{"formula": "Mo1 Ni2 Ru2", "sg": "Fmm2", "xc": "DFT-HSE06", "V/N [Å3/atom]": 12.6}
{"formula": "ordered Ga0.2Al0.8Sb", "sg": "I-4m2", "xc": "DFT-PBEsol", "stiffness matrix element C13 [GPa]": 39.91, "stiffness matrix element C33 [GPa]": 80.38, "stiffness matrix element C44 [GPa]": 37.12, "isotropic Poisson ratio (VRH)": 0.269, "Vickers hardness predicted by an empirical model [GPa]": 4.421, "longitudinal sound speed in the polycrystalline material [km/s]": 4.548}
{"formula": "Nb1 P4", "sg": "C2/c", "xc": "PET-OMAD-S (machine-learned potential)", "formation enthalpy [eV/atom]": -0.44}
{"formula": "S1 Sc1 Zr1", "sg": "P4/nmm", "case": "antimony atom occupying a scandium lattice site (Sb_Sc), 1 out of 8", "xc": "DFT-PBEsol", "average DOS within approximately ±0.4 eV of the Fermi level [states/eV per atom]": 0.688}
{"formula": "Mo5 Si3", "sg": "C2/c", "case": "hafnium atom occupying a molybdenum lattice site (Hf_Mo) (15-fold site), 1 out of 20", "xc": "r²SCAN+D3(BJ)", "substitution energy [eV]": -0.69}
{"formula": "CsUAuTe3", "sg": "Cmcm", "case": "(110) surface, 4.2 Å film", "xc": "DFT-HSE06", "remark": "doubtful: this k-mesh is coarse for a metal", "E_vac − E_CBM [eV]": 3.04}
{"formula": "Ir1 Pt3", "sg": "Pm-3m", "case": "neutral vacant iridium site (Va_Ir), in the iridium-rich limit, using a cell of 32 atoms", "xc": "DFT-PBEsol", "formation energy [eV]": 0.78}
{"formula": "Cl5 F1 Rb3 Rh1", "sg": "Cm", "xc": "DFT-HSE06", "crystallographic density Dx [g cm⁻³]": 2.733, "nearest-neighbor distance averaged over all atoms [Å]": 2.448, "lattice parameter a [Å]": 12.06, "lattice constant b [Å]": 7.285, "length of lattice vector c [Å]": 7.757, "lattice angle β of the conventional cell [deg]": 97.92}
{"formula": "Al2 Mo1 W4", "sg": "R-3m", "xc": "rMS-RPBEl", "average DOS within approximately ±0.4 eV of the Fermi level [states/eV per atom]": 0.706}
{"formula": "C7 Hf3 Nb3 Ti1", "sg": "Cm", "case": "neutral vacant hafnium site (Va_Hf) (site 3 of 3), 42-atom supercell", "xc": "DFT-r2SCAN", "mean outward relaxation of the nearest neighbours around the defect [Å]": 0.101, "largest displacement magnitude among host-lattice atoms [Å]": 0.107}
{"formula": "La2NiGeO6", "sg": "C2/m", "case": "Si substituting for Ge, 1 in 4", "xc": "DFT-r2SCAN", "remark": "not the ground state", "lattice parameter a [Å]": 9.453, "lattice constant b [Å]": 5.440, "length of lattice vector c [Å]": 5.520, "average of the 6 shortest interatomic distances from the doping site [Å]": 1.809, "relative change in volume per atom [%]": -1.332}
{"formula": "Ag1 Se3 Sn2 Te1", "sg": "R-3m", "case": "neutral interstitial nitrogen atom (N_i), 28-atom cell, chemical potentials of the pure elements", "xc": "DFT-PBEsol", "formation energy [eV]": 1.45}
{"formula": "C3 Hf2 Nb1", "sg": "I4/mmm", "case": "(001) surface plane, 6.8-Å-thick slab", "xc": "DFT (LDA)", "average DOS within approximately ±0.2 eV of the Fermi level [states/eV per atom]": 0.290}
{"formula": "N2 Si1", "sg": "Pa-3", "case": "ruthenium atom occupying a silicon lattice site (Ru_Si), with 25% ruthenium", "xc": "DFT-PBEsol", "remark": "doubtful", "total spin magnetic moment of the cell [Bohr magnetons]": 0.288, "largest local magnetic moment (spin contribution) [Bohr magnetons]": 0.179}
{"formula": "O4 Si1 Zn2", "sg": "I-42m", "xc": "DFT-r2SCAN", "computed smallest direct gap [eV]": 3.799, "measured": "O4 Si1 Zn2 (willemite, R-3): band gap = 5.4 eV"}
{"formula": "Ba1 Ni3 Zn2", "sg": "P6/mmm", "case": "neutral vacant zinc site (Va_Zn), 36-atom supercell", "xc": "DFT-r2SCAN", "mean outward relaxation of the nearest neighbours around the defect [Å]": 0.038, "largest displacement magnitude among host-lattice atoms [Å]": 0.295}